Simulation summary

[r²SCAN] orthorhombic VPd2 in Pnma: density = 9.99 g/cm³, energy above competing phases = 35 meV/atom, cohesive energy = 4.57 eV/atom, states at Fermi level = 0.79 per eV per atom
[r²SCAN] orthorhombic BaO in Amm2: density = 4.46 g/cm³, energy above competing phases = 270 meV/atom, cohesive energy = 4.93 eV/atom; vs observed: BaO (Fm-3m): cohesive energy = 5.15 eV per atom (from formation heats); BaO (halite, Fm-3m): density = 6.09 g/cm³ (calculated from molar volume)
[r²SCAN] monoclinic InSn3Sb in C2/m: density = 5.53 g/cm³, energy above competing phases = 57 meV/atom, cohesive energy = 2.99 eV/atom, states at Fermi level = 0.01 per eV per atom
[r²SCAN] Gd3Ni2Pb in Cmcm: density = 9.23 g/cm³, energy above competing phases = 71 meV/atom, cohesive energy = 4.45 eV/atom, states at Fermi level = 0.49 per eV per atom
[SCAN] orthorhombic Al2CO in Pmc21: density = 3.09 g/cm³; vs observed: Al2CO (wurtzite, P63mc): density = 3.09 g/cm³ (X-ray density)
[r²SCAN+rVV10] monoclinic ZrWO5 in P21/c: density = 6.95 g/cm³, cohesive energy = 7.01 eV/atom
[r²SCAN] K8Sr8Zr3Ti5Ru8O48 in R3m: density = 5.24 g/cm³, energy above competing phases = 7 meV/atom, cohesive energy = 5.57 eV/atom
[r²SCAN] tetragonal Sr3MgGeP4 in P-42m: density = 2.85 g/cm³, energy above competing phases = 321 meV/atom, cohesive energy = 3.48 eV/atom
[r²SCAN+rVV10] tetragonal HfP2Se6 in P42/m: density = 4.91 g/cm³, cohesive energy = 3.88 eV/atom
[r²SCAN+U] triclinic TiSi2O5 in P1: density = 2.68 g/cm³, energy above competing phases = 80 meV/atom
[r²SCAN+rVV10] triclinic ZrVTe4 in P-1: density = 6.16 g/cm³, energy above competing phases = 154 meV/atom, cohesive energy = 4.14 eV/atom, states at Fermi level = 0.36 per eV per atom
[r²SCAN+rVV10] monoclinic YBi2SbTe6 in C2/m: density = 6.57 g/cm³, energy above competing phases = 41 meV/atom, cohesive energy = 3.27 eV/atom
[r²SCAN+rVV10] trigonal Sc3AlTe6 in P-3m1, spin-restricted: density = 5.00 g/cm³, cohesive energy = 4.33 eV/atom, states at Fermi level = 0.017 per eV per atom
[r²SCAN] tetragonal Ba2CuZrN3 in P4/mmm: density = 5.83 g/cm³, energy above competing phases = 55 meV/atom, cohesive energy = 5.03 eV/atom, states at Fermi level = 0.12 per eV per atom
[r²SCAN+rVV10] ZrAg4As3 in P21/c: density = 8.48 g/cm³, energy above competing phases = 56 meV/atom, cohesive energy = 3.80 eV/atom, states at Fermi level = 0.25 per eV per atom
[r²SCAN] triclinic Cr5C2Se in P-1: density = 6.11 g/cm³, energy above competing phases = 164 meV/atom, cohesive energy = 4.42 eV/atom, states at Fermi level = 0.49 per eV per atom
[r²SCAN] tetragonal BaCa2O3 in I4/mmm: density = 4.40 g/cm³, energy above competing phases = 155 meV/atom, cohesive energy = 5.37 eV/atom
[r²SCAN] monoclinic CoGaAl2 in Cm: density = 5.31 g/cm³, energy above competing phases = 13 meV/atom, cohesive energy = 4.00 eV/atom, states at Fermi level = 0.23 per eV per atom